Calculated properties

monoclinic Cu2GaTe3 in Cc by r2SCAN+rVV10 => average Bader volume of Cu 16.5 Å3, average Bader volume of Ga 18.1 Å3, average Bader volume of Te 35.0 Å3